Simulation summary

crystal  space group  system  functional  remark  result
the reaction cyclo[CH2CH2CHCHCH]* → CpH* + H* on Ir(100)  -  -  rev-vdW-DF2  -  breaking C-H bond distance at the TS 1.43 angstrom; magnitude of the TS imaginary frequency with the slab atoms held fixed 702 cm^-1; q_ads(TS), net Bader charge -0.10 e; E_ZPE(TS) − E_ZPE(IS) -0.10 eV
second transition state in the aqueous cleavage of the Ga-O bond of Ga(OH)2(H2O)-OSi(OH)3 (a cluster model of a silicate of Ga) by HF with H3O⁺  -  3 further explicit waters, etchant at 1 mol/L, its parts already together, a path on which the metal first binds the new group; at this point: H transfer  B3LYP-D4/C-PCM  -  modulus of the imaginary frequency ω_i 585 cm^-1
a-InGaZnO (In:Ga:Zn = 1:2:1)  -  O atom (bonded to 1 In, 1 Ga and 1 Zn; 2.92 Å from the defect) at an O vacancy holding one H (charge +1; as H on metal; the missing O was bonded to 1 In and 2 Ga; nearest metals Ga at 1.8 Å, In at 2.3 Å, Zn at 2.8 Å, Zn at 2.8 Å and Zn at 3.1 Å)  LAK on r²SCAN geometries  such values missed their lab check; a learned potential made the glass  ¹⁷O quadrupole coupling constant (C_Q) 3.56 MHz
β-ZrF₄ (1̄11) facet  -  ligand transfer F* + Hhfac → hfac* + HF, which hands hfac to a top Zr atom (originally bonded to 6 F), 1.80 nm² surface cell  r²SCAN+rVV10  not checked against measurements  energy of adsorption before the reaction step (negative if bound) -1.06 eV; energy of the separated products relative to the separated reactants -0.15 eV; energy of the adsorbed product state with respect to the separated reactants -0.32 eV; desorption energy of the gaseous reaction product 0.17 eV
anatase TiO₂  -  substitutional N impurity at the O site (N_O), spin-polarized, total moment 1 μB at charge state +2 and 0 μB at charge state +1, not the lowest-energy structure but a metastable one at charge state +1  HSE06 + one-dimensional multiphonon theory  one charge is never the lowest (negative U); it has rearranged away from the named sites; a lower electronic state was found; one vibration describes it poorly; the host also self-traps holes; such values missed their lab check badly, and real capture can be far faster  direct MPE hole capture cross section at room temperature (initial charge +1) 2.7e-22 cm²; direct MPE hole capture cross section at 150 K (initial charge +1) 3.9e-23 cm²; direct MPE hole capture cross section at 450 K (initial charge +1) 1.6e-21 cm²; C_p (300 K, direct multiphonon capture, defect charge q = +1 before capture) 2.6e-15 cm³/s; E_a of the hole-capture cross-section σ_p(T) around 300 K (initial charge state q = +1) 0.10 eV
hexagonal GeO₂  -  substitutional Al impurity at the Ge site (Al_Ge), charge 0, spin 1/2, about C1 symmetry, nucleus: O with 1 Al at 1.72 Å and 1 Ge at 1.72 Å, 2.68 Å from the atom with the most spin  PBEsol on HSE06 geometries  HSE06, which gave the structure, may spread the hole too far  a_iso(¹⁷O) -8.50 MHz; uniaxial hyperfine constant b of the oxygen-17 nucleus (A∥ = a + 2b) -30.6 MHz; ¹⁷O nuclear quadrupole coupling e²Qq/h -4.54 MHz; integrated spin magnetization in the atom's Voronoi volume 0.202 electrons
bare NiSi(010), in the setting Pnma, whose b is the shortest axis  -  O atom (bonded to C and Si, and to Si of the surface) of intact adsorbed Si(OEt)4, coverage 0.44 per nm²  RPBE ΔSCF on r²SCAN+rVV10 geometries  not checked against measurements; the thin slab distorts; the surface is metastable, as it has a lower form  core-level O 1s binding-energy shift (relative to O bonded to C and Si in gaseous Si(OEt)4, after adding the adsorbate-free surface's work function) 1.00 eV
clean α-Al₂O₃(0001) slab  -  C atom (bonded to 3 H and C; C-C 1.52 Å; one of 8 alike) of intact adsorbed Ta(NtBu)(NEt2)3, 0.73 nm⁻² coverage  PBEsol ΔSCF on r²SCAN+rVV10 geometries  its lab check passed, but had no case like this; partly dissociated, with a bond stretched by over 18%  C 1s BE (vs. E_vac of the adsorbate-free surface, one-point calibration to experiment) 289.80 eV
h-BN  -  B vacancy defect (Vac_B), overall spin moment 2 μB when the defect charge is -1, 1 μB when it is -2  hybrid DFT (HSE06)  one vibration describes it poorly; such barriers missed their lab check, and real ones can be far lower  E_b (Marcus), hole capture, q = -2 1.66 eV
ligand redistribution NiHCl(g) + AlH₃(g) → NiH₂(g) + AlH₂Cl(g)  -  -  collision-limit rate theory on CCSD(T)//ωB97X-D3(BJ)  not checked against measurements; no saddle was found, and the real rate may be far lower; a large T1 diagnostic; a ground state's spin is unsure; the pair may be trapped as a complex  log10 of an upper limit on the rate constant (cm³ molecule⁻¹ s⁻¹) at 100 °C in the high-pressure limit -9.4; log10 of an upper limit on the rate constant (cm³ molecule⁻¹ s⁻¹) at 200 °C in the high-pressure limit -9.3; log10 of an upper limit on the rate constant (cm³ molecule⁻¹ s⁻¹) at 300 °C in the high-pressure limit -9.3; log10 of an upper limit on the rate constant (cm³ molecule⁻¹ s⁻¹) at 400 °C in the high-pressure limit -9.3
HfZrO₄  #7  substitutional N impurity at the O site (N_O), at an O site coordinated by 1 Hf and 2 Zr (mean distance 2.11 Å), magnetic moment 0 μB in charge state +3 and 1 μB in charge state +2, metastable configuration in charge state +2  DFT (r2SCAN)  it has rearranged away from the named sites; from an extrapolated curve; such values missed their lab check  reorganization energy in charge state +3, from the optimized geometry of charge state +2 1.81 eV
amorphous oxide of In and Ga in the atomic ratio 1:1  -  O atom (bonded to 1 In and 2 Ga; 2.54 Å from the defect) at an O vacancy (charge +2; the missing O was bonded to 3 In and 1 Ga; nearest metals In at 2.1 Å, Ga at 2.2 Å, In at 2.3 Å, In at 2.6 Å and Ga at 3.4 Å)  HSE06 on r²SCAN geometries  such values missed their lab check; a learned potential made the glass  ¹⁷O quadrupole coupling constant (C_Q) 5.89 MHz
MnCl₂ (101̄4) surface  -  reaction Mn* + Cl* + C2H6(g) → Mn(C2H5)* + HCl(g) at a top Mn atom (originally bonded to 5 Cl), 1.58 nm² surface cell  rev-vdW-DF2//r²SCAN+rVV10  not checked against measurements  reaction energy of the ligand's uptake 2.58 eV
hexagonal TaSi₂  #180  Rh solute, chemical potentials bounded by the elemental phases or spontaneous vacancy formation, competing compounds not considered  optB86b-vdW on r²SCAN geometries  not checked against measurements  equilibrium interstitial diffusion activation energy Q in the Ta-rich limit, measured from its lowest-energy site 4.06 eV; equilibrium interstitial diffusion activation energy Q in the Si-rich limit, measured from its lowest-energy site 4.42 eV
3C-SiC  #216  substitutional Pt impurity at the Si site (Pt_Si), 3C polytype, charge +1, spin 1/2, about C1 symmetry, nucleus: Si with 4 C at 1.86 to 1.88 Å, 3.12 Å from the atom with the most spin  hybrid DFT (HSE06)  the isotropic part lacks core polarization  ²⁹Si principal hyperfine coupling constant (smallest in magnitude) 12.2 MHz; ²⁹Si A-tensor principal component of second-largest magnitude 12.8 MHz; ²⁹Si A-tensor eigenvalue of greatest magnitude 13.7 MHz
(111) face of bare rhodium  -  ordered monolayer of the sulfonic acid C18H38O3S (R-SO3H → RSO3* + ½ H2, R = octadecyl), 4.6 molecules/nm², 2 per cell  optB88-vdW on rev-vdW-DF2 geometries  not checked against measurements; noisy by about 0.05 eV  work function of the bare surface 5.46 eV